Computed values

PtS<sub>2</sub> (space group C2/m) by r²SCAN+D4 -> energy of formation -0.3 eV per atom [lab value: PtS2 (P-3m1): formation enthalpy -26.64 kcal/mol (298 K)]